Calculated properties

Compound & Symmetry & System & Method & Remark & Result \\
\hline
aluminum nitride & P6$_{3}$mc, hexagonal & ordered Sc-for-Al substitution (1 per 8 Al sites), wurtzite structure, neutral Al7ScN8 cell of symmetry P3m1, in tension along [0001], other stresses relaxed & DFT (PBEsol) & not checked against measurements; earlier instabilities weren't tested & theoretical tensile strength, taken at the first true-stress peak 35.5 GPa; critical engineering strain ε$_{c}$ at peak tensile stress 16 %; ideal tensile strength change (σ$_{alloy}$ − σ$_{host}$)/σ$_{host}$ -13.6 % \\
P solute occupying an interstice in the Σ9 (114)/[1$\bar{1}$0] symmetric tilt GB of bcc W & - & one P atom per 0.21 nm² of boundary, pulled along its normal at 0 K with the lateral lattice held, 34-site bicrystal 4.5 Å across at its narrowest with boundaries 13 Å apart & DFT (PBEsol) & not checked against measurements; usually a few % past an instability & theoretical strength σ$_{th}$ (maximum normal stress in tension) 29.9 GPa \\
titanium nitride & Fm$\bar{3}$m, cubic & in tension along [211], other stresses relaxed & RPBE & the same calculation in r2SCAN missed its lab check & theoretical tensile strength, taken at the first true-stress peak 35.4 GPa \\
gallium arsenide & F$\bar{4}$3m, cubic & ordered S-for-As substitution (1 per 8 As sites), neutral Ga8As7S cell of symmetry F-43m, in tension along [111], other stresses relaxed & r2SCAN meta-GGA & not checked against measurements; earlier instabilities weren't tested & theoretical tensile strength, taken at the first true-stress peak 9.44 GPa; critical engineering strain ε$_{c}$ at peak tensile stress 11.9 %; ideal tensile strength change (σ$_{alloy}$ − σ$_{host}$)/σ$_{host}$ -28.2 % \\
C & Fd-3m & in tension along [100], other stresses relaxed & DFT (PBEsol) & the same calculation in r2SCAN missed its lab check & theoretical tensile strength, taken at the first true-stress peak 214.5 GPa \\
Σ5 (310)[001] symmetric tilt grain boundary in bcc Mo & - & pulled along its normal at 0 K with the lateral lattice held, 26-site bicrystal 3.2 Å across at its narrowest with boundaries 13 Å apart, 450 eV cutoff & r2SCAN meta-GGA & not checked against measurements; usually a few % past an instability & theoretical strength σ$_{th}$ (maximum normal stress in tension) 34.6 GPa \\
gallium nitride & P6$_{3}$mc, hexagonal & wurtzite structure, in tension along [2-1-10], other stresses relaxed & RPBE & the same calculation in r2SCAN missed its lab check & theoretical tensile strength, taken at the first true-stress peak 32.6 GPa \\
silicon & Fd$\bar{3}$m, cubic & ordered Zn-for-Si substitution (1 per 16 Si sites), neutral Si15Zn cell of symmetry F-43m, in tension along [111], other stresses relaxed & DFT (PBEsol) & not checked against measurements; earlier instabilities weren't tested & theoretical tensile strength, taken at the first true-stress peak 18.8 GPa; critical engineering strain ε$_{c}$ at peak tensile stress 20 %; ideal tensile strength change (σ$_{alloy}$ − σ$_{host}$)/σ$_{host}$ -7.2 % \\
indium phosphide & F$\bar{4}$3m, cubic & ordered Sc-for-In substitution (1 per 8 In sites), neutral In7ScP8 cell of symmetry F-43m, in tension along [111], other stresses relaxed & r2SCAN meta-GGA & not checked against measurements; earlier instabilities weren't tested & theoretical tensile strength, taken at the first true-stress peak 12.2 GPa; critical engineering strain ε$_{c}$ at peak tensile stress 16.8 %; ideal tensile strength change (σ$_{alloy}$ − σ$_{host}$)/σ$_{host}$ -3.4 % \\